Compound; Space group; System; Theory; Remark; Electron affinity [eV]
PbMn2I6; C2/m; two-dimensional crystal, 2-layer stack; r2SCAN+D3(BJ); -; 3.72
In8Te2Se3S3; -; neutral Se-on-In antisite (site 7 of 8) in a sheet, 32-atom host supercell; DFT-HSE06; doubtful: the cell, or its vacuum, may be too small for this result; 4.32
InBiSe2 (11-20); R3m; 4.2-Å-thick slab; DFT-r2SCAN; -; 3.18
GaAlS3 (010); Pnma; 7.1-Å-thick slab; DFT (LDA); -; 4.12
In3N2P (100); Imm2; 7.4-Å-thick slab; r2SCAN+D4; -; 4.38
Y2Te3 (001); Fddd; 6.4-Å-thick slab; DFT (LDA); -; 4.00
InGaS2Se; Cmc21; two-dimensional crystal, 2-layer stack; rVV10; -; 5.16
Sr3AsBi (100); Pmmn; 4.8-Å-thick slab; DFT-r2SCAN; -; 2.59